Calculated properties

| compound | symmetry | theory | result |
|---|---|---|---|
| Cs<sub>2</sub>RbCr<sub>2</sub>Cl<sub>7</sub> | #139 | r²SCAN+U+rVV10 | electric field gradient V<sub>zz</sub> at Cs 0.23 ×10²¹ V/m²; EFG asymmetry parameter η at the Cs site 0.00; magnitude of C<sub>Q</sub>(Cs) 0.019 MHz; maximum cesium nuclear quadrupole resonance (NQR) frequency 0.004 MHz; electric field gradient V<sub>zz</sub> at Rb 0.02 ×10²¹ V/m²; electric field gradient V<sub>zz</sub> at Cr 1.06 ×10²¹ V/m² |
| Gd<sub>5</sub>O<sub>4</sub>(SeO<sub>3</sub>)<sub>2</sub>Cl<sub>3</sub> | #12 | DFT-r2SCAN | electric field gradient V<sub>zz</sub> at Se -36.6 ×10²¹ V/m²; EFG asymmetry parameter η at the Se site 0.10 |
| TaWGe | #189 | DFT-r2SCAN | electric field gradient V<sub>zz</sub> at Ta 20.6 ×10²¹ V/m²; EFG asymmetry parameter η at the Ta site 0.65; magnitude of C<sub>Q</sub>(Ta) 1581 MHz; maximum tantalum nuclear quadrupole resonance (NQR) frequency 324 MHz; electric field gradient V<sub>zz</sub> at W 7.94 ×10²¹ V/m²; EFG asymmetry parameter η at the W site 0.37 |
| YMgPt4 | F-43m | DFT-r2SCAN | electric field gradient V<sub>zz</sub> at Y 0.00 ×10²¹ V/m²; electric field gradient V<sub>zz</sub> at Mg 0.00 ×10²¹ V/m² |
| Sc<sub>6</sub>Mg<sub>5</sub>Ag | #65 | DFT-r2SCAN | electric field gradient V<sub>zz</sub> at Ag -1.61 ×10²¹ V/m²; EFG asymmetry parameter η at the Ag site 0.84 |
| BaZnBi3 | Pmn21 | r²SCAN+rVV10 | electric field gradient V<sub>zz</sub> at Ba 5.37 ×10²¹ V/m²; EFG asymmetry parameter η at the Ba site 0.34; magnitude of C<sub>Q</sub>(Ba) 30.6 MHz; maximum barium nuclear quadrupole resonance (NQR) frequency 15.6 MHz; electric field gradient V<sub>zz</sub> at Zn -1.56 ×10²¹ V/m²; EFG asymmetry parameter η at the Zn site 0.08 |
| TlCu<sub>3</sub>S<sub>3</sub> | #223 | DFT-r2SCAN | electric field gradient V<sub>zz</sub> at Tl 0.00 ×10²¹ V/m²; electric field gradient V<sub>zz</sub> at Cu 1.35 ×10²¹ V/m²; EFG asymmetry parameter η at the Cu site 0.00; magnitude of C<sub>Q</sub>(Cu) 7.16 MHz; maximum copper nuclear quadrupole resonance (NQR) frequency 3.58 MHz; electric field gradient V<sub>zz</sub> at S 8.94 ×10²¹ V/m² |
| SrCuGe | #187 | DFT-r2SCAN | electric field gradient V<sub>zz</sub> at Sr -4.12 ×10²¹ V/m²; EFG asymmetry parameter η at the Sr site 0.00; magnitude of C<sub>Q</sub>(Sr) 30.4 MHz; maximum strontium nuclear quadrupole resonance (NQR) frequency 5.06 MHz; electric field gradient V<sub>zz</sub> at Cu 4.02 ×10²¹ V/m²; EFG asymmetry parameter η at the Cu site 0.00 |
| Sc3Fe2Co7 | R-3m | DFT-r2SCAN | electric field gradient V<sub>zz</sub> at Fe -5.03 ×10²¹ V/m²; EFG asymmetry parameter η at the Fe site 0.00 |
| Sc<sub>2</sub>NiCu<sub>6</sub> | #12 | DFT-r2SCAN | electric field gradient V<sub>zz</sub> at Sc 1.85 ×10²¹ V/m²; EFG asymmetry parameter η at the Sc site 0.15; magnitude of C<sub>Q</sub>(Sc) 9.85 MHz; maximum scandium nuclear quadrupole resonance (NQR) frequency 2.11 MHz; electric field gradient V<sub>zz</sub> at Ni -6.19 ×10²¹ V/m²; EFG asymmetry parameter η at the Ni site 0.05 |
| BaCa2O3 | P-3m1 | DFT-r2SCAN | electric field gradient V<sub>zz</sub> at Ba -20.8 ×10²¹ V/m²; EFG asymmetry parameter η at the Ba site 0.00; magnitude of C<sub>Q</sub>(Ba) 119 MHz; maximum barium nuclear quadrupole resonance (NQR) frequency 59.3 MHz; electric field gradient V<sub>zz</sub> at Ca 1.34 ×10²¹ V/m²; EFG asymmetry parameter η at the Ca site 0.00 |
| NH4RbSO4 | Pnma | DFT-r2SCAN | electric field gradient V<sub>zz</sub> at Rb -2.75 ×10²¹ V/m²; EFG asymmetry parameter η at the Rb site 0.79; magnitude of C<sub>Q</sub>(Rb) 8.88 MHz; maximum rubidium nuclear quadrupole resonance (NQR) frequency 4.88 MHz; electric field gradient V<sub>zz</sub> at N 0.72 ×10²¹ V/m²; EFG asymmetry parameter η at the N site 0.68 |
| PdAs3 | Im-3 | DFT-r2SCAN | electric field gradient V<sub>zz</sub> at As 8.04 ×10²¹ V/m²; EFG asymmetry parameter η at the As site 0.88; magnitude of C<sub>Q</sub>(As) 60.5 MHz; maximum arsenic nuclear quadrupole resonance (NQR) frequency 34.0 MHz |
| Suzuki-type Li<sub>6</sub>MgBr<sub>8</sub> | - | DFT-r2SCAN | electric field gradient V<sub>zz</sub> at Li 0.00 ×10²¹ V/m²; electric field gradient V<sub>zz</sub> at Mg 0.00 ×10²¹ V/m² |
| YPd<sub>7</sub>Sn<sub>2</sub> | #139 | DFT-r2SCAN | electric field gradient V<sub>zz</sub> at Y -1.16 ×10²¹ V/m²; EFG asymmetry parameter η at the Y site 0.00; electric field gradient V<sub>zz</sub> at Sn -6.99 ×10²¹ V/m²; EFG asymmetry parameter η at the Sn site 0.00 |
| Zn<sub>2</sub>FeIrO<sub>6</sub> | #14 | r²SCAN+U | electric field gradient V<sub>zz</sub> at Zn -5.83 ×10²¹ V/m²; EFG asymmetry parameter η at the Zn site 0.19; magnitude of C<sub>Q</sub>(Zn) 17.2 MHz; maximum zinc nuclear quadrupole resonance (NQR) frequency 5.12 MHz; electric field gradient V<sub>zz</sub> at Fe 5.43 ×10²¹ V/m²; EFG asymmetry parameter η at the Fe site 0.96 |
| FeCrO<sub>2</sub>F<sub>2</sub> | #25 | r²SCAN+U+rVV10 | electric field gradient V<sub>zz</sub> at Fe 2.62 ×10²¹ V/m²; EFG asymmetry parameter η at the Fe site 0.31; electric field gradient V<sub>zz</sub> at Cr -2.68 ×10²¹ V/m²; EFG asymmetry parameter η at the Cr site 0.71; magnitude of C<sub>Q</sub>(Cr) 9.71 MHz; maximum chromium nuclear quadrupole resonance (NQR) frequency 5.25 MHz |
| Ba<sub>2</sub>LaMnTe<sub>5</sub> | #36 | r²SCAN+rVV10 | electric field gradient V<sub>zz</sub> at La -7.02 ×10²¹ V/m²; EFG asymmetry parameter η at the La site 0.32; magnitude of C<sub>Q</sub>(La) 35.0 MHz; maximum lanthanum nuclear quadrupole resonance (NQR) frequency 7.41 MHz; electric field gradient V<sub>zz</sub> at Mn -2.99 ×10²¹ V/m²; EFG asymmetry parameter η at the Mn site 0.39 |
| Sc<sub>3</sub>CSe | #11 | DFT-r2SCAN | electric field gradient V<sub>zz</sub> at C 0.63 ×10²¹ V/m²; EFG asymmetry parameter η at the C site 0.22; electric field gradient V<sub>zz</sub> at Se -6.54 ×10²¹ V/m²; EFG asymmetry parameter η at the Se site 0.17 |
| Ti3Nb2Co2 | C2/m | DFT-r2SCAN | electric field gradient V<sub>zz</sub> at Nb -2.50 ×10²¹ V/m²; EFG asymmetry parameter η at the Nb site 0.77; magnitude of C<sub>Q</sub>(Nb) 19.4 MHz; maximum niobium nuclear quadrupole resonance (NQR) frequency 3.07 MHz; electric field gradient V<sub>zz</sub> at Co -4.15 ×10²¹ V/m²; EFG asymmetry parameter η at the Co site 0.90 |
| GaRhTaO<sub>6</sub> | #102 | DFT-r2SCAN | electric field gradient V<sub>zz</sub> at Ga 2.46 ×10²¹ V/m²; EFG asymmetry parameter η at the Ga site 0.42; magnitude of C<sub>Q</sub>(Ga) 10.2 MHz; maximum gallium nuclear quadrupole resonance (NQR) frequency 5.23 MHz; electric field gradient V<sub>zz</sub> at Rh -14.9 ×10²¹ V/m²; EFG asymmetry parameter η at the Rh site 0.27 |
| NbSi | Pnma | DFT-r2SCAN | electric field gradient V<sub>zz</sub> at Nb -3.70 ×10²¹ V/m²; EFG asymmetry parameter η at the Nb site 0.83; magnitude of C<sub>Q</sub>(Nb) 28.6 MHz; maximum niobium nuclear quadrupole resonance (NQR) frequency 4.50 MHz; electric field gradient V<sub>zz</sub> at Si -0.72 ×10²¹ V/m²; EFG asymmetry parameter η at the Si site 0.41 |
| RbAlF4 | P4/mbm | DFT-r2SCAN | electric field gradient V<sub>zz</sub> at Rb 0.59 ×10²¹ V/m²; EFG asymmetry parameter η at the Rb site 0.29; magnitude of C<sub>Q</sub>(Rb) 1.92 MHz; maximum rubidium nuclear quadrupole resonance (NQR) frequency 0.971 MHz; electric field gradient V<sub>zz</sub> at Al -2.62 ×10²¹ V/m²; EFG asymmetry parameter η at the Al site 0.00 |
| C<sub>4</sub>H<sub>8</sub>CuN<sub>2</sub>O<sub>6</sub> | #14 | r²SCAN+U+rVV10 | electric field gradient V<sub>zz</sub> at N -5.16 ×10²¹ V/m²; EFG asymmetry parameter η at the N site 0.34; magnitude of C<sub>Q</sub>(N) 2.55 MHz; maximum nitrogen nuclear quadrupole resonance (NQR) frequency 2.13 MHz; electric field gradient V<sub>zz</sub> at Cu -20.2 ×10²¹ V/m²; EFG asymmetry parameter η at the Cu site 0.20 |
| Cs<sub>5</sub>I<sub>4</sub>F | #79 | r²SCAN+rVV10 | electric field gradient V<sub>zz</sub> at I -3.28 ×10²¹ V/m²; EFG asymmetry parameter η at the I site 0.48; magnitude of C<sub>Q</sub>(I) 54.5 MHz; maximum iodine nuclear quadrupole resonance (NQR) frequency 15.7 MHz; electric field gradient V<sub>zz</sub> at F -0.47 ×10²¹ V/m²; EFG asymmetry parameter η at the F site 0.00 |
| Na<sub>2</sub>Ni<sub>2</sub>B<sub>12</sub>O<sub>21</sub> | #15 | r²SCAN+U | electric field gradient V<sub>zz</sub> at Na -0.83 ×10²¹ V/m²; EFG asymmetry parameter η at the Na site 0.63; magnitude of C<sub>Q</sub>(Na) 2.09 MHz; maximum sodium nuclear quadrupole resonance (NQR) frequency 1.11 MHz; electric field gradient V<sub>zz</sub> at Ni 9.49 ×10²¹ V/m²; EFG asymmetry parameter η at the Ni site 0.19 |
| C<sub>12</sub>H<sub>12</sub>CdI<sub>2</sub>N<sub>2</sub> | #15 | r²SCAN+rVV10 | electric field gradient V<sub>zz</sub> at N -5.88 ×10²¹ V/m²; EFG asymmetry parameter η at the N site 0.36; magnitude of C<sub>Q</sub>(N) 2.91 MHz; maximum nitrogen nuclear quadrupole resonance (NQR) frequency 2.44 MHz; electric field gradient V<sub>zz</sub> at Cd -8.01 ×10²¹ V/m²; EFG asymmetry parameter η at the Cd site 0.11 |
| Ba<sub>4</sub>Zn<sub>3</sub>F<sub>14</sub> | #189 | DFT-r2SCAN | electric field gradient V<sub>zz</sub> at Zn -3.64 ×10²¹ V/m²; EFG asymmetry parameter η at the Zn site 0.77; magnitude of C<sub>Q</sub>(Zn) 10.7 MHz; maximum zinc nuclear quadrupole resonance (NQR) frequency 2.95 MHz |
| AgZn3 | P-6m2 | DFT-r2SCAN | electric field gradient V<sub>zz</sub> at Ag 3.24 ×10²¹ V/m²; EFG asymmetry parameter η at the Ag site 0.00 |
| Ba<sub>5</sub>La<sub>3</sub>S<sub>8</sub> | #166 | r²SCAN+rVV10 | electric field gradient V<sub>zz</sub> at La 2.66 ×10²¹ V/m²; EFG asymmetry parameter η at the La site 0.78; magnitude of C<sub>Q</sub>(La) 13.2 MHz; maximum lanthanum nuclear quadrupole resonance (NQR) frequency 2.65 MHz |
| ZnGa<sub>3</sub> | #123 | DFT-r2SCAN | electric field gradient V<sub>zz</sub> at Zn -3.76 ×10²¹ V/m²; EFG asymmetry parameter η at the Zn site 0.00; magnitude of C<sub>Q</sub>(Zn) 11.1 MHz; maximum zinc nuclear quadrupole resonance (NQR) frequency 3.33 MHz |
| phi-AgIn<sub>2</sub> | - | DFT-r2SCAN | electric field gradient V<sub>zz</sub> at Ag -3.18 ×10²¹ V/m²; EFG asymmetry parameter η at the Ag site 0.00; electric field gradient V<sub>zz</sub> at In 3.84 ×10²¹ V/m²; EFG asymmetry parameter η at the In site 0.72; magnitude of C<sub>Q</sub>(In) 71.6 MHz; maximum indium nuclear quadrupole resonance (NQR) frequency 11.4 MHz |